First-principles data

At the HSE06 level, orthorhombic Mo1 Ta1 W1 [Amm2, no. 38] shows a mean density of states in a window of roughly ±0.2 eV centred on EF of 0.389 states/eV per atom.